compound  symmetry  case  functional  remark  result
tetragonal GePZr4  No. 124  (100) slab, Zr-terminated, with Ge beneath and, on the other side, Zr-terminated, with P beneath  r2SCAN  -  mean specific surface energy 2.44 J/m2; azimuthally averaged mean surface stress (tensile > 0) 0.7 N/m
monoclinic tin monoarsenide (SnAs)  No. 12  -  r²SCAN+rVV10  -  hull distance 11 meV per atom; atomisation energy per atom 3.35 eV/atom; ρ_calc 5.76 g/cc; E_form (SOC) -0.081 eV/atom
triclinic C9H6N3O7Tb  No. 2  -  r²SCAN+rVV10  -  layer thickness z_max − z_min from atomic coordinates 13.59 Å; interlayer spacing in the crystal 9.91 Å; shortest interlayer contact 1.81 Å
rhombohedral antimony(III) iodide  No. 148  substitutional aluminum on the antimony site (Al_Sb)  r²SCAN+rVV10 with HSE06 band edges  further charges may be stable  free-to-bound emission linewidth at 300 K (hole capture in charge state -1) 0.40 eV
AgMgSn2Te4  P2/m  (100) surface, ending in half a plane of Sn over 2 Te  r²SCAN+rVV10  -  WF 4.54 eV
orthorhombic F2Mn3O4Si  No. 62  (010) slab, Mn-terminated, with F beneath  r²SCAN+U  -  outward displacement of the outermost Mn atoms relative to the slab centre -0.20 Å
half-Heusler titanium cobalt antimonide  -  (100) slab, terminated by a half layer of Co, with TiSb beneath  r2SCAN  -  WF 3.61 eV
monoclinic CaClFeO2  No. 12  (10-1) slab, Cl-terminated, with FeO2 beneath  r²SCAN+U  -  outward displacement of the outermost Cl atoms relative to the slab centre -0.12 Å
triclinic GePRb3Se7  No. 2  excess electron self-trapped as a small polaron  r²SCAN+rVV10  -  EST 0.52 eV; level position below the CBM 1.44 eV; strain energy of the distorted lattice 0.92 eV
monoclinic PtS3Se2Y6  No. 12  (100) slab, Y2SeS-terminated, with Y2PtS beneath  r2SCAN  -  surface energy per unit area 0.58 J/m2
diamond cubic Si  Fd-3m  Au on Si's site next to S on Si's site  HSE06  shallow levels aren't counted  highest stable charge state q_max 1 e; lowest stable q -1 e
Cr3Si-type Nb3Sb  -  (100) slab, Nb2Sb-terminated, with Nb beneath and, on the other side, Nb-terminated, with Nb2Sb beneath  r2SCAN  -  mean specific surface energy 2.21 J/m2; azimuthally averaged mean surface stress (tensile > 0) 2.3 N/m
Co3Ga2Ge  Cmmm  (010) surface, ending in Ga over Co  r2SCAN  -  WF 4.72 eV
m-hafnium(IV) oxide  -  zirconium–indium complex (Zr_Hf–In_Hf)  HSE06  -  E_bind (In_Hf (q = 0) + Zr_Hf (q = 0) -> (In_Hf–Zr_Hf) (q = 0), positive if bound) 0.01 eV; E_bind (In_Hf (q = -1) + Zr_Hf (q = 0) -> (In_Hf–Zr_Hf) (q = -1), positive if bound) 0.02 eV
triclinic Al11NO15  No. 1  vacancy on the oxygen sublattice (V_O), site 1a at 0.5 1.0 0.25  r²SCAN with HSE06 band edges  further charges may be stable  (+/2+) double donor level above the valence band 2.49 eV; (+/2+) double donor level below the conduction band 3.47 eV; (0/+) donor level above the valence band 3.06 eV; (0/+) donor level below the conduction band 2.89 eV
trigonal FeIrO6Zn  No. 163  (0001) slab, terminated by a half layer of Zn, with 3 O beneath  r2SCAN  -  atom-projected moment m of the Fe atoms closest to the surface 2.04 Bohr magnetons; atom-projected moment m of the Ir atoms closest to the surface 0.77 Bohr magnetons
MgCu2-type SrAl2  Fd-3m  (110) surface, ending in half a plane of Al over SrAl  r2SCAN  -  surface energy per unit area 0.88 J/m2
trigonal CF2Sc2  No. 164  antisite carbon on the fluorine sublattice (C_F), in the growth that favours it most  r²SCAN+rVV10 with HSE06 band edges  further charges may be stable  formation energy at the VBM for charge state +2 0.35 eV; formation energy at the VBM for charge state +1 1.25 eV; formation energy at the VBM for charge state -2 6.17 eV; formation energy at the VBM for charge state -3 7.12 eV
ABW-type LiZnPO4·H2O  -  (010) slab, LiO2H-terminated, with Zn beneath, from the bulk band edges  HSE06  -  ionisation energy 8.36 eV
monoclinic Pt2S6Sn  No. 12  substitutional chromium on the tin site (Cr_Sn), in the growth that favours it most  r²SCAN+rVV10 with HSE06 band edges  further charges may be stable  formation energy at the VBM for charge state -1 1.42 eV
Ga3AlSb4  P-43m  Ga vacancy  r²SCAN+rVV10 with HSE06 band edges  further charges may be stable  N_unpaired (q = -1) 2; N_unpaired (q = -2) 1; N_unpaired (q = -3) 0.00
rhombohedral potassium lanthanum sulfide (KLaS2)  No. 166  substitutional nitrogen on the sulfur site (N_S)  r²SCAN+rVV10 with HSE06 band edges  -  N_unpaired (q = +2) 1; N_unpaired (q = +1) 0.00; N_unpaired (q = 0) 1; N_unpaired (q = -1) 0.00
triclinic GaPS3Se  No. 1  vacancy on the sulfur sublattice (V_S), site 1a at 0.36 0.86 0.26  DD-RSH-CAM  -  (+/2+) double donor level above the valence band 0.89 eV; (+/2+) double donor level below the conduction band 2.78 eV; (0/+) donor level above the valence band 1.02 eV; (0/+) donor level below the conduction band 2.65 eV; (-/0) acceptor level above the valence band 2.68 eV; (-/0) acceptor level below the conduction band 0.99 eV
monoclinic calcium dioxide (CaO2)  No. 15  substitutional nitrogen on the oxygen site (N_O)  r²SCAN with HSE06 band edges  -  (0/+) donor level above the valence band 1.68 eV; (0/+) donor level below the conduction band 3.49 eV; (-/0) acceptor level above the valence band 2.85 eV; (-/0) acceptor level below the conduction band 2.32 eV